When NaMg2 intermetallic (Cmcm) is calculated with PBEsol, the electronic density of states near the Fermi level (within about 0.4 eV) is 0.453 states/eV per atom, the largest normal-mode wavenumber at the simulation cell's Brillouin-zone center is 220.5 cm⁻¹ and the alloy formation energy referenced to the P63/mmc phases of sodium and magnesium is 96.58 meV per atom.

When B1 niobium carbide is calculated with PBEsol, the electronic density of states near the Fermi level (within about 0.4 eV) is 0.360 states/eV per atom, the direction-averaged Drude plasma frequency is 7.580 eV and the ⟨ρλ⟩ (orientational average) is 7.088 10⁻¹⁶ Ω m².

When RuRhAl2 intermetallic (P4/mmm) (2/2 SL) is calculated with revPBE, the electronic density of states near the Fermi level (within about 0.4 eV) is 0.434 states/eV per atom.

When palladium (Fm-3m) is calculated with PBE (remark: doubtful), the electronic density of states near the Fermi level (within about 0.4 eV) is 1.669 states/eV per atom.

We ran LDA+SOC on B2 AuSc and found that its electronic density of states near the Fermi level (within about 0.4 eV) is 0.907 states/eV per atom.

We ran optB88-vdW on ordered Hf0.5Ti0.5C (P4/mmm) and found that its electronic density of states near the Fermi level (within about 0.4 eV) is 0.155 states/eV per atom.

When MoAl5 (P6322) is calculated with r2SCAN, the electronic density of states near the Fermi level (within about 0.4 eV) is 0.185 states/eV per atom.

We ran MS2 on Mg2AgRh intermetallic (Fm-3m) and found that its electronic density of states near the Fermi level (within about 0.4 eV) is 0.376 states/eV per atom and its energy of mixing ΔE_mix (reference states: MgRh and MgAg, both in space group Pm-3m) is -11.73 meV per atom.